{"compound": "C1 N1 Ti2", "space_group": "I4_1/amd, #141", "system": "Mn_Ti defect, ordered alloy", "method": "RPBE on r²SCAN geometries", "local magnetic moment on Mn [μB]": 2.68}
{"compound": "rhodium", "space_group": "Fm-3m, #225", "system": "Mn impurity on the (111) surface, unreconstructed stepped (332) surface, 12.3 Å wide terraces, close-packed B steps with triangular microfacets, one first-layer Rh at the step bottom replaced by Mn every 8.0 Å along the step", "method": "PBEsol", "local magnetic moment on Mn [μB]": 3.0}
{"compound": "Cu", "space_group": "Fm-3m", "system": "Mn-Cl pair (Mn on Cu's site and Cl on Cu's site), 108-site supercell, 4.44 Å apart, on lattice sites 4.37 Å apart, sharing 2 host neighbours", "method": "r2SCAN", "local magnetic moment on Mn [μB]": 3.91, "local magnetic moment on Cl [μB]": 0.00}